Calculated properties

the reaction Mo(N(CH3)2)4* → Mo(N(CH3)2)3* + N(CH3)2* on Mo(321) precovered with 5.4 Si per nm², 1.67 nm² cell by rev-vdW-DF2 (remark: this method missed its lab check on clean surfaces' barriers; the barrier may be too high, as the path starts above the reactants' lowest state; only an estimate, as no saddle converged) -> forward barrier Ea,fwd, referenced to the adsorbed reactant 0.78 eV, apparent activation barrier, referenced to the gas-phase reactant -0.50 eV